DFT (PBEsol) run on CuFeSi4 [R-3m] (remark: doubtful: it includes the strain energy of another functional's geometry) finished: E_f = -0.22 eV/atom
DFT-LDA run on Hf2Zr3NbN6 [P3m1] (remark: doubtful: it includes the strain energy of another functional's geometry) finished: E_f = -2.01 eV/atom
MACE-MPA-0 (machine-learned potential) run on HfZrSe4 [Pc] finished: E_f = -1.19 eV/atom
rev-vdW-DF2 run on B2NSb [P-6m2] finished: E_f = 1.59 eV/atom
DFT-LDA run on TaNbO5 [P2/m] (remark: doubtful: it includes the strain energy of another functional's geometry) finished: E_f = -3.09 eV/atom
PET-OMat-S (machine-learned potential) run on Sc2InAl2N5 [C2/m] finished: E_f = -1.13 eV/atom
DFT (PBE) run on rutile TaO2 [P42/mnm] finished: E_f = -2.57 eV/atom
PBE+U run on AgFeO4Ti [Imma] finished: E_f = -2.08 eV/atom
rev-vdW-DF2 run on As2B3InN2 [Pmm2] finished: E_f = 0.36 eV/atom
SCAN run on Pd3Ag3Sn2 [Pmm2] (remark: doubtful: it includes the strain energy of another functional's geometry) finished: E_f = -0.23 eV/atom
DFT (r2SCAN) run on AlLa2O6Ru [C2/m] (remark: doubtful: it includes the strain energy of another functional's geometry) finished: E_f = -3.03 eV/atom
DFT (PBE) run on HfS2 [Fm-3m] finished: E_f = -1.24 eV/atom
DFT (PBEsol) run on Mn5O8 [C2/m] finished: E_f = -1.74 eV/atom
DFT (PBE) run on MoReTe4 [P-6m2] (remark: doubtful: it includes the strain energy of another functional's geometry) finished: E_f = 0.07 eV/atom
PET-MAD-S 1.6 (machine-learned potential) run on NbMo4 [Fmmm] finished: E_f = -0.03 eV/atom
DFT (PBE) run on O6SnTi2 [C222] finished: E_f = -2.46 eV/atom
DFT (PBEsol) run on Al2As5BIn2 [R3m] finished: E_f = -0.07 eV/atom
DFT (PBE) run on AgMg3 [P6_3/mmc] finished: E_f = -0.13 eV/atom
DFT-LDA run on Mo2Se5Te3W2 [P3m1] (remark: doubtful: it includes the strain energy of another functional's geometry) finished: E_f = -0.40 eV/atom
DFT (PBE) run on LuMn4P12 [Im-3] finished: E_f = -0.46 eV/atom
DFT (r2SCAN) run on In2Sb2Se3Te3 [R3m] (remark: doubtful: it includes the strain energy of another functional's geometry) finished: E_f = -0.36 eV/atom
DFT (PBEsol) run on Mg5ZnO6 [Cmmm] finished: E_f = -2.59 eV/atom
WC run on Ge4VZr [F222] (remark: doubtful: it includes the strain energy of another functional's geometry) finished: E_f = -0.39 eV/atom
PBE+U run on BiCd2O6V [Cmc2_1] finished: E_f = -1.86 eV/atom